First-principles data

compound, symmetry, system, theory, remark, result
(111)-oriented Mg₆Bi₂N surface, "Fm3̄m, No. 225", 20.8 Å thick, r²SCAN, -, density of states within about 0.2 eV of the Fermi energy 0.184 states/eV per atom
Hf4ZrCo5, P4/mmm, -, r2SCAN+rVV10, doubtful, density of states within about 0.2 eV of the Fermi energy 0.459 states/eV per atom; spin polarization ratio near the Fermi energy 68.96 %
Ca₄ZnAl, "P4/mmm, No. 123", -, LDA, -, density of states within about 0.2 eV of the Fermi energy 0.799 states/eV per atom
(100)-oriented Ta₄AlSi surface, "I422, No. 97", 6.2 Å thick, LDA, -, density of states within about 0.2 eV of the Fermi energy 1.191 states/eV per atom
(112̄0)-oriented TaMo₂CN₂ surface, "P6̄m2, No. 187", 5.8 Å thick, GAM, -, density of states within about 0.2 eV of the Fermi energy 0.595 states/eV per atom
(101̄0)-oriented La₂Sc surface, "R32, No. 155", 3.6 Å thick, LDA, -, density of states within about 0.2 eV of the Fermi energy 2.430 states/eV per atom
Pt7ZnSi2, I4/mmm, "(100) surface, 7.9 Å film", PBEsol, -, density of states within about 0.2 eV of the Fermi energy 0.607 states/eV per atom
(101̄0)-oriented LuRe₂ surface, "P6₃/mmc, No. 194", 13.8 Å thick, HSE06, -, density of states within about 0.2 eV of the Fermi energy 0.506 states/eV per atom
(112̄0)-oriented LaNi₂In surface, "R3̄m, No. 166", 11.1 Å thick, BLYP, -, density of states within about 0.2 eV of the Fermi energy 0.767 states/eV per atom
(001)-oriented Mn₂Pd₃Au₆ surface, "C2/m, No. 12", 9.8 Å thick, PBEsol, -, density of states within about 0.2 eV of the Fermi energy 0.401 states/eV per atom; spin polarization ratio near the Fermi energy -13.94 %; maximum site-projected spin moment 3.944 μ_B
(110)-oriented CrRh₂ surface, "I4/mmm, No. 139", 9.4 Å thick, vdW-DF-C09, -, density of states within about 0.2 eV of the Fermi energy 1.139 states/eV per atom
W₅Mo, "P4/mmm, No. 123", -, PBEsol, -, density of states within about 0.2 eV of the Fermi energy 0.508 states/eV per atom
Hf5MoRu4, P4/mmm, -, r²SCAN, -, density of states within about 0.2 eV of the Fermi energy 0.431 states/eV per atom
(001)-oriented Au₂Ag₃ surface, "Immm, No. 71", 14.3 Å thick, r²SCAN, -, density of states within about 0.2 eV of the Fermi energy 0.265 states/eV per atom
CoNi, C2/m, "(001) surface, 7.5 Å film", r²SCAN, -, density of states within about 0.2 eV of the Fermi energy 0.972 states/eV per atom; spin polarization ratio near the Fermi energy -71.09 %; maximum site-projected spin moment 1.942 μ_B
(101)-oriented Y₃ScAg₂ surface, "P4/mmm, No. 123", 13.6 Å thick, PBEsol, -, density of states within about 0.2 eV of the Fermi energy 1.271 states/eV per atom
CuPSe, Pnma, "(001) surface, 8.0 Å film", PBEsol, -, density of states within about 0.2 eV of the Fermi energy 0.526 states/eV per atom
(100)-oriented SrPdZnGe₂ surface, "I4̄m2, No. 119", 6.4 Å thick, r²SCAN, doubtful, density of states within about 0.2 eV of the Fermi energy 0.451 states/eV per atom
Ru2Co2NiAl5, R-3m, -, r²SCAN, -, density of states within about 0.2 eV of the Fermi energy 0.188 states/eV per atom; polycrystalline shear modulus in the Voigt-Reuss-Hill approximation 131.3 GPa; Young's modulus (Voigt–Reuss–Hill average) 324.3 GPa; elastic modulus C11 382.7 GPa; elastic modulus C12 116.9 GPa; elastic modulus C13 109.4 GPa
SrCaSi4, I-4m2, "(100) surface, 6.5 Å film", PBEsol, -, density of states within about 0.2 eV of the Fermi energy 0.458 states/eV per atom
(101̄0)-oriented Pd₃AgCu₂ surface, "P3̄m1, No. 164", 9.4 Å thick, HSE06, -, density of states within about 0.2 eV of the Fermi energy 0.329 states/eV per atom
(112̄0)-oriented MgCo₄Ga₃ surface, "R3̄m, No. 166", 10.1 Å thick, LDA, -, density of states within about 0.2 eV of the Fermi energy 0.916 states/eV per atom
TaMo₂S₃Se₃, "Cm, No. 8", -, rVV10, -, density of states within about 0.2 eV of the Fermi energy 0.380 states/eV per atom
Ir4Al, -, "(100) film, about 9 Å thick ({310} on the underlying cubic axes), with Pt for the outermost Ir", LDA, -, density of states within about 0.2 eV of the Fermi energy 0.866 states/eV per atom
(010)-oriented HfNiGe surface, "Pnma, No. 62", 9.6 Å thick, HSE06, -, density of states within about 0.2 eV of the Fermi energy 0.319 states/eV per atom
AlB2-type TaB₂, "P6/mmm, No. 191", -, v2-sregTM, -, density of states within about 0.2 eV of the Fermi energy 0.340 states/eV per atom; avg. Fermi velocity vF 8.671 10⁵ m/s
(112̄0)-oriented Hf₄GeC₂Bi surface, "P6̄m2, No. 187", 5.0 Å thick, HSE06, -, density of states within about 0.2 eV of the Fermi energy 0.440 states/eV per atom
(010)-oriented ScHfAg surface, "Pnma, No. 62", 9.5 Å thick, r²SCAN, -, density of states within about 0.2 eV of the Fermi energy 1.005 states/eV per atom
(110)-oriented IrCo₄Al₅ surface, "P4/mmm, No. 123", 8.1 Å thick, HSE06, doubtful, density of states within about 0.2 eV of the Fermi energy 0.324 states/eV per atom
BaLa3, P4/mmm, "(110) surface, 7.9 Å film", vdW-DF-cx, -, density of states within about 0.2 eV of the Fermi energy 1.721 states/eV per atom
Fe3Ni5, R3m, "(11-20) surface, 4.9 Å film", N12, -, density of states within about 0.2 eV of the Fermi energy 1.412 states/eV per atom; spin polarization ratio near the Fermi energy -74.22 %; maximum site-projected spin moment 2.771 μ_B
Mg₅Ag₄Cu, "P4/mmm, No. 123", -, PBEsol, -, density of states within about 0.2 eV of the Fermi energy 0.270 states/eV per atom